DFT results

Formula	Symmetry	Theory	Result
intermetallic Pt2Ni5Al7	P2/m, no. 10	DFT-r2SCAN	mean Ni–neighbor distance (8 nearest neighbors) 2.502 angstrom
Pt2Co4NiIr3Al10	Cm	DFT-PBEsol	mean Ni–neighbor distance (8 nearest neighbors) 2.470 angstrom; mean Ir–neighbor distance (8 nearest neighbors) 2.558 angstrom